Simulation summary

Ruddlesden-Popper Sr<sub>2</sub>ZrO<sub>4</sub> by PBEsol -> wavenumber of the lowest-lying optical phonon at the Brillouin zone centre (negative if imaginary) -47.10 cm-1, average electronic part of the relative permittivity 4.265, polarization-averaged long-wavelength refractive index 2.065, optical anisotropy Δn (n<sub>e</sub> − n<sub>o</sub>) 0.029
TiMoN<sub>2</sub> in P-6m2, lattice fixed to that of ZrMoN<sub>2</sub> by r2SCAN -> average nearest-neighbor distance ⟨d<sub>NN</sub>⟩ 2.211 Å, average nearest-neighbor distance at the 6-coordinate Ti site 2.279 Å
RuAg<sub>2</sub>Co<sub>3</sub> in P3m1 by MACE-MPA-0 (machine-learned potential) -> wavenumber of the lowest-lying optical phonon at the Brillouin zone centre (negative if imaginary) 39.69 cm-1
NbMoSe2Te2 in P-6m2 by PBE+D3(BJ) -> formation energy -0.50 eV atom⁻¹